Calculated properties

Crystal & Symmetry & Case & Method & Result \\
\hline
Zr2AgSe4 & I41/amd & Sb substituting for Ag, 1 in 4 & GFN1-xTB (tight binding) & density of states within about 0.4 eV of the Fermi energy 1.958 states/eV per atom \\
Pd$_{5}$BiSe & P4/mmm & $\mathrm{Pb_{Bi}}$ center, sublattice concentration 1/4 & r²SCAN & substitution energy -0.19 eV \\
Ni$_{2}$Cu$_{7}$ & P$\bar{3}$1m & $\mathrm{V_{Cu}}^{×}$ center (next to 10 Cu and 2 Ni), 27-atom host supercell, Ni-rich regime & r²SCAN & defect formation enthalpy ΔH$_{f}$ 1.26 eV \\
Sc$_{8}$AgGa$_{2}$ & C2/m & - & PET-OMAD-S (machine-learned potential) & cell volume per atom 21.3 Å³/atom \\
Zn$_{6}$S$_{2}$Te$_{3}$Se & P1 & - & HSE & ΔE$_{f}$ -0.73 eV per atom \\
Zr3Ti3CoSe2 & P-62m & - & HSE & stiffness matrix element C33 252.9 GPa; stiffness matrix element C44 107.5 GPa; ν$_{H}$ 0.247; longitudinal sound speed in the polycrystalline material 6.166 km s⁻¹; S-wave velocity of the polycrystalline material 3.574 km s⁻¹; Debye temperature derived from elastic moduli 458.8 K \\
Hf$_{3}$TaSe$_{8}$ & P$\bar{3}$m1 & $\mathrm{O_{i}}^{×}$ center, periodic cell with 36 atoms & HSE06+D3(BJ) & density of states within about 0.4 eV of the Fermi energy 0.181 states/eV per atom \\
L12 MnPt3 & Pm-3m & - & HSE & computed band-gap energy 0.00 eV \\